DFT results

Formula, System, Method, Remark, Result
"Sr₅Ti₄O₁₃:La,Na (RP structure, 2 La_Sr and 2 Na_Sr per 2 f.u.)", "lowest-energy configuration found, zero stress, SG P1, ideal RP-cell axes a ≤ b", PBEsol on r2SCAN+rVV10 geometries, not checked against measurements; its symmetry isn't settled, mean Born effective charge of Na along a 1.09 e; mean Born effective charge of Na along b 1.09 e; mean Born effective charge of Na along c 1.56 e; mean Born effective charge of La along a 4.26 e; mean Born effective charge of La along b 4.33 e; mean Born effective charge of La along c 3.48 e
gas-phase abstraction Al(CH3CH(CH3)O)(CH3)2 + Br → Al(CH3CH(CH3)O)(CH2)(CH3) + HBr, -, transition-state theory with Eckart tunneling on ωB97M-V//ωB97X-D3(BJ), the pair may be trapped as a complex, "log10 of the rate constant in cm³ molecule⁻¹ s⁻¹ (100 °C, high-pressure limit) -18.1; log10 of the rate constant in cm³ molecule⁻¹ s⁻¹ (200 °C, high-pressure limit) -16.8; log10 of the rate constant in cm³ molecule⁻¹ s⁻¹ (300 °C, high-pressure limit) -15.9; log10 of the rate constant in cm³ molecule⁻¹ s⁻¹ (400 °C, high-pressure limit) -15.2"
amorphous Ga-Zn oxide (Ga:Zn = 5:1), "Ga atom (bonded to 5 O; to 4 O without the defect; 3.44 Å from the defect) at interstitial H (charge +1; as a hydroxyl; nearest metals Ga at 2.4 Å, Ga at 2.4 Å, Ga at 2.6 Å, Zn at 2.7 Å and Zn at 3.1 Å)", DFT (r2SCAN), such values missed their lab check; a learned potential made the glass, quadrupole coupling C_Q of ⁷¹Ga -5.6 MHz; field-gradient asymmetry η 0.51
"transition state in the aqueous oxidation of the Si-Ge bond of SiH-Ge at a corner of a ten-atom cage cut from silicon and capped with H, as on a (111) face, with Si elsewhere (a cluster model of SiGe) by peracetic acid", "3 further explicit waters, etchant at 1 mol/L, one-step oxidation; at this point: Si-O forms, Ge-O forms, Si-Ge breaks, O-O breaks and H transfer", ωB97M-V/SMD//B3LYP-D4, -, Si-Ge Wiberg bond order (bond to the leaving group) 0.73; intrinsic atomic orbital charge on the central Si 0.44 e; intrinsic atomic orbital charge on the leaving Ge 0.06 e; Si-O Wiberg bond order (forming bond) 0.43
α-GaN, "Zn–vacancy complex (Zn_Ga–V_N), charge +1, spin 1/2, about Cs symmetry, nucleus: Ga with 3 N at 1.90 Å, with the most spin, mean of 2 alike", hybrid DFT (HSE06), this charge is never the stable one, quadrupole coupling eQVzz/h of ⁶⁹Ga 77.1 MHz; field-gradient asymmetry η 0.03; net spin on the atom (in its Voronoi cell) 0.190 electrons; net s spin on the atom (in its PAW sphere) 0.009 electrons; net p spin on the atom (in its PAW sphere) 0.050 electrons; net d spin on the atom (in its PAW sphere) 0.008 electrons
"Si0.5Ge0.5(100), with OH on each dimer's Si and H on its Ge, on alternate sides of the row", "band of the rock of CH3 bonded to N (the 3rd highest in wavenumber of 3 such; 6 modes per cell) at the reacting site after the step O-H* + Hf(NMe2)4 → O-Hf(NMe2)3* + HNMe2, 1.2 nm² cell", rev-vdW-DF2, not checked against measurements; one random arrangement of the alloy; the product may have lower forms, "infrared intensity (per cell, field normal to the surface) 2.0 km/mol"
tetragonal P42/nmc Hf₀.₇₅Zr₀.₂₅O₂ with Y substituting 12.5% of the cation sites and charge-compensating vacancies on 3.12% of the O sites, "σ = 0, single SQS configuration, Hf₂₁Zr₇Y₄O₆₂", DFT-PBEsol, not checked against measurements, mean optical permittivity 5.14
InGaZnO4 (R3m) with La on 6.25% of the Ga sites (7.7×10²⁰ cm⁻³), "crystal with Ga and Zn in separate layers, periodic array of neutral dopants, at the undoped r2SCAN lattice, no spin-orbit coupling", LAK on r2SCAN geometries, not checked against measurements, number of free carriers per dopant in the host's bands 0.00